1. Zr$_{3}$Ti$_{2}$Si$_{3}$ (P6$_{3}$/mcm), hafnium atom occupying a titanium lattice site, x_Hf = 12.5%: DFT-r2SCAN DOS within ~0.4 eV of E$_{F}$ 0.534 states/eV per atom
2. Fe (Fm$\bar{3}$m): DFT-PBEsol (remark: doubtful) DOS within ~0.4 eV of E$_{F}$ 1.647 states/eV per atom, Voigt–Reuss–Hill shear modulus 183.7 GPa, E$_{VRH}$ 462.6 GPa, c$_{11}$ 463.0 GPa, c$_{12}$ 249.1 GPa, c$_{44}$ 263.8 GPa; vs lab value: Fe (Im-3m): Young's modulus 207 GPa (ingot iron); Fe (bcc, Im-3m): shear modulus 83 GPa
3. Ta$_{2}$NbC$_{3}$ (P$\bar{3}$m1), phosphorus atom occupying a carbon lattice site (next to 3 Nb and 3 Ta), substitution level 1/12: WC DOS within ~0.4 eV of E$_{F}$ 0.340 states/eV per atom
4. Pt$_{2}$PdNiSi$_{4}$ (Pm): RPBE DOS within ~0.4 eV of E$_{F}$ 0.292 states/eV per atom